Simulation summary

- Ir3 Ti4 V1(100) [I4/mmm, no. 139], 8.7-Å-thick slab: DFT (r2SCAN) surface energy 2.19 J/m2
- In3 La3 Pt2(10-10) [P-62m, no. 189], 6.7-Å-thick slab: AM05 (remark: doubtful: it includes the strain energy of another functional's geometry) surface energy 1.27 J/m2